Relaxed structures from a DFT study of cyclo[CCCH2CH2CCHCH2CH] adsorbed on Ir(100)

They can include metastable forms and reference structures, such as a clean host or a free molecule. Learned potentials proposed many of the starting structures, and made any amorphous part.

A slab (C8H8Ir80), relaxed in rev-vdW-DF2 with the first 48 atoms held:
96
Lattice="10.9144 0 0 0 10.9144 0 0 0 25" pbc="T T F"
Ir 0 0 6
Ir 2.729 0 6
Ir 5.457 0 6
Ir 8.186 0 6
Ir 0 2.729 6
Ir 2.729 2.729 6
Ir 5.457 2.729 6
Ir 8.186 2.729 6
Ir 0 5.457 6
Ir 2.729 5.457 6
Ir 5.457 5.457 6
Ir 8.186 5.457 6
Ir 0 8.186 6
Ir 2.729 8.186 6
Ir 5.457 8.186 6
Ir 8.186 8.186 6
Ir 1.364 1.364 7.929
Ir 4.093 1.364 7.929
Ir 6.822 1.364 7.929
Ir 9.55 1.364 7.929
Ir 1.364 4.093 7.929
Ir 4.093 4.093 7.929
Ir 6.822 4.093 7.929
Ir 9.55 4.093 7.929
Ir 1.364 6.822 7.929
Ir 4.093 6.822 7.929
Ir 6.822 6.822 7.929
Ir 9.55 6.822 7.929
Ir 1.364 9.55 7.929
Ir 4.093 9.55 7.929
Ir 6.822 9.55 7.929
Ir 9.55 9.55 7.929
Ir 0 0 9.859
Ir 2.729 0 9.859
Ir 5.457 0 9.859
Ir 8.186 0 9.859
Ir 0 2.729 9.859
Ir 2.729 2.729 9.859
Ir 5.457 2.729 9.859
Ir 8.186 2.729 9.859
Ir 0 5.457 9.859
Ir 2.729 5.457 9.859
Ir 5.457 5.457 9.859
Ir 8.186 5.457 9.859
Ir 0 8.186 9.859
Ir 2.729 8.186 9.859
Ir 5.457 8.186 9.859
Ir 8.186 8.186 9.859
Ir 1.367 1.381 11.813
Ir 4.099 1.373 11.802
Ir 6.816 1.373 11.8
Ir 9.564 1.376 11.807
Ir 1.347 4.095 11.843
Ir 4.086 4.098 11.812
Ir 6.819 4.104 11.827
Ir 1.358 6.816 11.826
Ir 4.094 6.816 11.808
Ir 6.823 6.822 11.826
Ir 9.539 6.821 11.841
Ir 1.379 9.534 11.804
Ir 4.102 9.541 11.803
Ir 6.82 9.538 11.808
Ir 9.553 9.537 11.808
Ir 9.547 4.086 11.862
Ir 2.78 0.003 13.61
Ir 5.465 0.001 13.621
Ir 2.732 2.731 13.644
Ir 5.439 2.729 13.634
Ir 2.728 5.459 13.64
Ir 5.449 5.463 13.64
Ir 2.739 8.179 13.635
Ir 5.445 8.189 13.64
Ir 0.106 10.905 13.648
Ir 8.242 0.04 13.697
Ir 8.139 2.706 13.708
Ir 8.171 5.469 13.662
Ir 10.911 5.469 13.662
Ir 8.155 8.231 13.742
Ir 10.893 8.175 13.742
Ir 10.886 2.665 13.751
C 8.774 9.617 15.223
C 10.228 9.562 15.158
C 8.613 1.415 15.276
C 10.008 1.865 15.614
C 0.27 10.481 15.742
H 1.242 10.051 16.006
H 6.728 0.932 16.212
H 9.923 2.799 16.205
C 7.8 0.776 16.406
C 10.857 0.877 16.441
C 8.076 10.124 16.488
H 7.11 9.613 16.607
H 0.9 1.363 16.682
H 10.346 0.694 17.41
H 8.038 1.246 17.378
H 8.691 9.885 17.372

A slab (C8H8Ir80), relaxed in rev-vdW-DF2 with the first 48 atoms held:
96
Lattice="10.9144 0 0 0 10.9144 0 0 0 25" pbc="T T F"
Ir 0 0 6
Ir 2.729 0 6
Ir 5.457 0 6
Ir 8.186 0 6
Ir 0 2.729 6
Ir 2.729 2.729 6
Ir 5.457 2.729 6
Ir 8.186 2.729 6
Ir 0 5.457 6
Ir 2.729 5.457 6
Ir 5.457 5.457 6
Ir 8.186 5.457 6
Ir 0 8.186 6
Ir 2.729 8.186 6
Ir 5.457 8.186 6
Ir 8.186 8.186 6
Ir 1.364 1.364 7.929
Ir 4.093 1.364 7.929
Ir 6.822 1.364 7.929
Ir 9.55 1.364 7.929
Ir 1.364 4.093 7.929
Ir 4.093 4.093 7.929
Ir 6.822 4.093 7.929
Ir 9.55 4.093 7.929
Ir 1.364 6.822 7.929
Ir 4.093 6.822 7.929
Ir 6.822 6.822 7.929
Ir 9.55 6.822 7.929
Ir 1.364 9.55 7.929
Ir 4.093 9.55 7.929
Ir 6.822 9.55 7.929
Ir 9.55 9.55 7.929
Ir 0 0 9.859
Ir 2.729 0 9.859
Ir 5.457 0 9.859
Ir 8.186 0 9.859
Ir 0 2.729 9.859
Ir 2.729 2.729 9.859
Ir 5.457 2.729 9.859
Ir 8.186 2.729 9.859
Ir 0 5.457 9.859
Ir 2.729 5.457 9.859
Ir 5.457 5.457 9.859
Ir 8.186 5.457 9.859
Ir 0 8.186 9.859
Ir 2.729 8.186 9.859
Ir 5.457 8.186 9.859
Ir 8.186 8.186 9.859
Ir 1.368 1.365 11.816
Ir 4.104 1.364 11.83
Ir 6.821 1.367 11.824
Ir 9.549 1.369 11.803
Ir 1.385 4.104 11.83
Ir 4.108 4.095 11.838
Ir 6.82 4.087 11.825
Ir 9.552 4.089 11.805
Ir 1.369 6.832 11.821
Ir 4.077 6.812 11.817
Ir 6.82 6.81 11.804
Ir 9.546 6.817 11.801
Ir 1.368 9.555 11.83
Ir 4.084 9.557 11.804
Ir 6.826 9.563 11.803
Ir 9.55 9.555 11.801
Ir 8.203 -0.001 13.636
Ir 10.9 0.009 13.634
Ir 2.73 2.705 13.642
Ir 8.194 2.727 13.636
Ir 10.91 2.724 13.636
Ir 8.194 5.46 13.634
Ir 10.885 5.451 13.632
Ir 8.184 8.187 13.616
Ir 10.87 8.184 13.623
Ir 2.748 0.012 13.713
Ir 5.471 2.731 13.659
Ir 2.685 5.388 13.707
Ir 5.486 5.491 13.738
Ir 5.426 8.189 13.677
Ir 5.483 10.889 13.724
Ir 2.627 8.128 13.855
C 4.945 6.854 15.244
C 4.867 9.528 15.219
C 3.41 9.651 15.187
C 3.463 6.802 15.396
H 3.082 5.67 15.498
C 2.415 8.878 15.883
H 1.455 9.346 16.113
H 6.807 7.198 16.261
C 5.744 7.43 16.412
C 2.761 7.556 16.548
C 5.57 9.013 16.475
H 6.569 9.464 16.549
H 1.825 7.042 16.808
H 5.439 6.976 17.372
H 5.001 9.309 17.372
H 3.374 7.629 17.463
